Calculated properties

Formula, Symmetry, Theory, Volume [Å³/atom]
HgWTi2, P4/mmm, DFT (r2SCAN), 17.1